Crystal & Symmetry & System & Method & Debye temperature (elastic) [K] \\
\hline
PdPtTe10 & P-1 & - & PET-OMat-S (machine-learned potential) & 143.9 \\
Cs2SrSn2Se4 & C2/m & - & optB88-vdW & 147.7 \\
monoclinic K$_{2}$Mg$_{2}$SbP & P2$_{1}$/m, No. 11 & superlattice period 2 + 2 & PBEsol & 267.6 \\
Ga5As4P & Imm2 & - & GFN1-xTB (tight binding) & 295.8 \\
C3Ge2Si & Imm2 & - & PBEsol & 769.2 \\
tetragonal BeZn$_{4}$Se$_{5}$ & I$\bar{4}$m2, No. 119 & - & PBEsol & 297.8 \\
BaSrSe₂O₆ & R-3 & - & PBEsol & 275.2 \\
tetragonal MgPtPd$_{2}$ & P4/mmm, No. 123 & - & HSE12s & 276.2 \\